At the harmonic transition-state theory on optB88-vdW//rev-vdW-DF2 level, oxygen transfer from adsorbed CO2 to the Si-terminated (10-11) surface of hexagonal MoSi2 to form adsorbed CO (remark: the same calculation in rev-vdW-DF2 missed its lab check on barriers) shows a log10 of the forward rate constant in s⁻¹ (200 °C) of 11.6, a log10 of the forward rate constant in s⁻¹ (300 °C) of 12.1, a log10 of the forward rate constant in s⁻¹ (400 °C) of 12.4, a log10 of the backward rate constant in s⁻¹ (300 °C, per site at unit coverages) of 1.2 and a log10 of the reaction probability per collision from the gas (300 °C) of -0.2.
According to DFT (r2SCAN), (111) cleavage through a layer of substitutional Os on Al sites in Al (aluminum) (Fm-3m, No. 225) (3.63 Os per nm² or 1 per 4 primitive cells of the plane, neutral cell, cut between atomic planes 2.30 Å apart, with Os on the relaxed surface after cleaving) has a work function (of the face with Os) of 4.34 eV.
According to DFT (r2SCAN), diffusion of interstitial Co in anatase (titanium dioxide) (path: the lowest for long-range travel, charge +3) (remark: a rival form or path lies close; the supercell may bias an open shell's anisotropy; not checked against measurements) has a migration barrier at a hydrostatic volume change of -1.5% of 0.923 eV, a migration barrier at a hydrostatic volume change of +1.5% of 0.873 eV, a migration barrier at -2% biaxial strain in the (001) plane of 0.921 eV, a migration barrier at +2% biaxial strain in the (001) plane of 0.889 eV, a migration barrier at -1% strain under uniaxial stress along [100] in the most favourable orientation of 0.868 eV and a migration barrier at +1% strain under uniaxial stress along [100] in the most favourable orientation of 0.856 eV.
At the RPBE//rev-vdW-DF2 level, CH3CH(CH3)NC(CH3)N(a) → CH3C(CH3)NC(CH3)N(a) + H(a) on CoSi(100)-Co/Si (remark: not checked against measurements) shows a reaction energy (each species adsorbed separately) of 0.34 eV.
According to rev-vdW-DF2//r2SCAN+rVV10, the etch step Cl(g) → Cl (on its neighbour Si), with the surface's Ge-Si (the named bond) parted (the first reaction of Cl• near the Ge-Si dimer bond of (*Si)2(*SiCl)GeCl; Ge in place of the reacting Si atom) on silicon (100)-(2×1) with a single chlorine on each dimer atom (1.18 nm² cell) (remark: r2SCAN+rVV10 missed its lab check on barriers; another bond may react more easily; its electronic state is in doubt; semilocal DFT tends to lower or remove radicals' barriers; the etchant has already bound at the start; the path was followed in a higher electronic state; the saddle covers only part of the step; the saddle may be that of another motion) has a reverse barrier of 0.45 eV.
According to r2SCAN+rVV10, Mg/Si co-substituted wurtzite AlN with cation-site fractions of 16.7% Mg and 16.7% Si (stress-free, one quasi-random Al32Mg8Si8N48 cell) has a density of 3.227 g/cm³, an effective polar phonon frequency (perpendicular to c) of 654 cm-1 and an effective polar phonon frequency (along c) of 606 cm-1.
According to r2SCAN+rVV10//rev-vdW-DF2, the reaction between adsorbed CH and one oxygen adatom giving adsorbed OH and a carbon adatom on the (10-11) face of ruthenium (remark: the same calculation in rev-vdW-DF2 missed its lab check) has an activation barrier from the separately adsorbed reactants of 1.95 eV.
According to HISS + transition-state theory with a kT/h prefactor, regular network Zn-O bond near the interface of a-InGa3Zn2O8 with an a-Al2O3 overlayer (0.5 Å into the amorphous InGa3Zn2O8 from interface 2, total charge 0, reaction: Zn-O + H2 → Zn-H + H-O) (remark: one path at one site in one model; the H2 is bound to the site; not checked against measurements) has a log10 of the zero-point-corrected reverse rate per second (at 125 °C) of 10.2 and a log10 of the zero-point-corrected reverse rate per second (at 400 °C) of 11.5.
According to r2SCAN+rVV10, a t-ZrO2 (100) slab in vacuum (P42/nmc, 8 cation layers) (indexed on a 3.6 × 3.6 × 5.2 Å cell, at +3% biaxial strain, bare) (remark: not checked against measurements) has an energy of the equally strained crystal that it was cut from relative to the bulk monoclinic (P21/c) phase without strain of 110.8 meV per cation.
At the binary-encounter-Bethe (BEB) theory on Hartree-Fock orbitals with an ωB97M-V threshold level, gaseous OsS (name: osmium monosulfide) (remark: not checked against measurements; Hartree-Fock's electronic state may differ from DFT's) shows an electron-impact ionization rate coefficient (Maxwellian electrons, kT = 2 eV) of 6e-16 m³/s, an electron-impact ionization rate coefficient (Maxwellian electrons, kT = 3 eV) of 3.9e-15 m³/s, an electron-impact ionization rate coefficient (Maxwellian electrons, kT = 5 eV) of 2e-14 m³/s and an electron-impact ionization rate coefficient (Maxwellian electrons, kT = 10 eV) of 8.5e-14 m³/s.
According to RPBE ΔSCF on r2SCAN+rVV10 geometries, a C atom (bonded to O and 2 C, and to Mo of the surface; C-O 1.46 Å, C-C 1.47 to 1.50 Å, C-surface Mo 2.16 Å) of intact adsorbed hexafluoroacetylacetone (enol) on bare Mo(110) slab (coverage 0.89 per nm²) (remark: not checked against measurements) has a core-level C 1s binding-energy shift (relative to C bonded to O and 2 C in gaseous Hhfac, 1.31, 1.36 and 1.52 Å from its heavy neighbours, after adding the adsorbate-free surface's work function) of -3.57 eV.
According to rev-vdW-DF2, Rh(acac)3* → Rh(acac)2* + acac* on O-precovered Rh(111) (5.1 O/nm²) (1.57 nm² cell, acac: acetylacetonate) (remark: this method missed its lab check on clean surfaces' barriers; DFT didn't follow the whole path) has an activation barrier from the adsorbed reactant of 1.13 eV.